| Formula | Case | Functional | Remark | Result |
|---|---|---|---|---|
| F interstitial in a TiN(111)/monoclinic HfO₂(001)/TiN(111) stack | 1.3 Å from the outermost atomic plane of the electrode at interface 1, 6.3×10¹³ cm⁻² | LAK | one site in one model; not checked against measurements | defect formation energy at the electrode Fermi level, referenced to F₂ molecules -4.50 eV |
| C replacing O in a stack of amorphous HfO₂ and amorphous SiO₂ between TiN(001) electrodes, O excess 1.7 nm⁻² | 10.6 Å from the electrode's outer plane at interface 1 (with the amorphous HfO2) and 1.6 Å from the boundary between the oxides, in the amorphous HfO2, at a site bonded to 3 Hf, 8.6×10¹³ per cm² | HSE06 hybrid DFT | one site in one model; includes a wider rearrangement of the stack; a lone defect's would differ; not checked against measurements | formation energy at the electrode Fermi level, referenced to graphite and molecular O₂ 5.23 eV |